{"formula": "EuGa2Al2", "sg": "I4/mmm", "case": "neutral gallium-on-aluminum antisite defect (Ga_Al), 25 atoms per supercell", "xc": "HISS", "N(E) within ~0.4 eV of E_F [states/eV per atom]": 0.246, "electron spin polarization in an energy window around E_F [%]": 15.41, "net spin magnetization integrated over the cell [μB]": 35.29, "maximum site-projected spin moment [μB]": 6.988}
{"formula": "LuVO4", "sg": "C2/c", "case": "Ru substituting for Lu, 1 in 4", "xc": "HSE06 hybrid DFT", "lattice parameter a [angstrom]": 4.929, "lattice parameter c [angstrom]": 11.13, "mean distance between the dopant and its 8 nearest neighbours [angstrom]": 2.335, "relative change in mean atomic volume [%]": -0.988}